Computed values

Compound  System  Functional  Remark  Result
aminated m-HfO2(001) with 3.8 bridging NH2/nm² and 3.8 bridging OH/nm²  surface Hf atom (bonded to 5 O, and to O of the adsorbate; 1.2 Å below the adsorbate-free surface's top heavy atom) beside reacted O3 (split into HO2 (with H from the slab, on Hf) and H2NO (with NH2 from the slab, with no bond to the surface)), surface coverage 0.95 nm⁻²  r2SCAN ΔSCF on r2SCAN+rVV10 geometries  its lab check passed, but had no case like this; the surface is metastable, as it has a lower form; other products may be lower; less sure for a transition metal in a compound  Hf 4f7/2 BE shift from the substrate signal -0.14 eV; Hf 4f7/2 CLS in the initial-state approximation, relative to the substrate peak -0.26 eV; Hf 4f7/2 core-level shift from the substrate line (final-state part only) 0.12 eV
interstitial hydrogen in amorphous indium gallium magnesium oxide (In:Ga:Mg = 1:1:1)  EF = E_CBM, μ = ½E(H2)  DFT (r2SCAN)  a learned potential made the glass; not checked against measurements; some of its traps are shallow in r2SCAN, and may ionise in a larger cell  standard deviation of the defect formation energy across sites (q = -1) 0.40 eV
amorphous indium zinc oxide with an atomic In:Zn ratio of 1:1  O atom (neighbours Zn at 1.99 Å (which has 4 O), In at 2.10 Å (6 O), In at 2.23 Å (6 O), In at 2.28 Å (5 O)), pristine structure from quench run 5  DFT (r2SCAN)  not checked against measurements; a learned potential made the glass  initial-state O 1s binding energy relative to the average for oxygen in the defect-free film -0.02 eV
bixbyite diindium trioxide  Si_In-Mo_In complex, charge +2, spin 1, on the In site with 6 O at a mean 2.19 Å and the In site with 6 O at a mean 2.19 Å, about C1 symmetry, nucleus: Si with 4 O at 1.68 to 1.70 Å, part of the defect, 3.38 Å from the atom with the most spin  DD-PBE0 on HSE06 geometries  the isotropic part lacks core polarization  A_iso(²⁹Si) -2.35 MHz; ²⁹Si anisotropic hyperfine parameter b (with A∥ = a + 2b) -0.43 MHz
gas-phase dissociation TeMePh → TeMe + Ph  -  ωB97M-V//ωB97X-D3(BJ)  not checked against measurements  bond cleavage energy at 0 K 2.64 eV
bare TiN(100)  ordered monolayer of the phosphonic acid C11H23O3P (R-PO(OH)2 → RPO3H* + ½ H2, R = undec-10-enyl)  BEEF-vdW on rev-vdW-DF2 geometries  this kind of calculation missed its lab check  packing density with the lowest energy per molecule among 3.2, 3.74 and 4.48 3.74 molecules/nm²
the reaction N2H4* → 2 NH2* on Mo(110) precovered with 1.8 CH2CHCHCH2 per nm²  1.12 nm² cell  harmonic transition-state theory on optB88-vdW//rev-vdW-DF2  the same calculation in rev-vdW-DF2 missed its lab check on clean surfaces' barriers; the layer has a lower arrangement that the search missed  log₁₀ of the forward rate constant kf (s⁻¹) at 200 °C 11.8; log₁₀ of the forward rate constant kf (s⁻¹) at 300 °C 12.0; log₁₀ of the forward rate constant kf (s⁻¹) at 400 °C 12.2; log10 of the reverse rate coefficient in s⁻¹ per surface site at 300 °C, for unit coverages of the reacting species -15.5
non-crystalline Zn2SiO4  reaction Zn-O + HCl → Zn-Cl + H-O of one molecule with one Zn-O bond, site: 2 Å Zn–O bond (typical), attacked Zn CN 5 (O), leaving O with 4 Zn neighbours at 87°, 119° and 126° to the bond, empty glass before the molecule comes  r2SCAN+rVV10  a learned potential made the glass  Bader charge on the attacked Zn atom 1.34 e; AIM charge on the departing oxygen atom -1.26 e